crystalline Hf<sub>3</sub>TiC<sub>4</sub> gate on amorphous ZrO<sub>2</sub>, with 2 O/nm² at the interface; r2SCAN with HSE06 band edges (remark: a learned potential made the glass; doubtful); hole barrier 4.32 eV
amorphous BeGeO<sub>3</sub> gate dielectric on GaN; dielectric-dependent PBE0 (remark: a learned potential made the glass); calculated insulator gap 6.838 eV